{"formula": "MoSSe", "case": "freestanding sheet, +1.6% in-plane uniaxial strain perpendicular to the shortest lattice vector, other dimensions fixed", "xc": "HSE06@PBE", "theoretical energy gap [eV]": 2.16}
{"formula": "Co2SnSi", "sg": "Imm2", "case": "-2% (100) biaxial strain", "xc": "r²SCAN", "theoretical energy gap [eV]": 0.00}
{"formula": "Ge3Si5", "sg": "Pmm2", "case": "+3% (001) biaxial strain", "xc": "PBE0", "remark": "doubtful: the step to a band edge, which was taken from another method's bands, may not hold here", "theoretical energy gap [eV]": 1.10}
{"formula": "GeSi7C8", "sg": "P3m1", "xc": "r²SCAN", "theoretical energy gap [eV]": 2.21}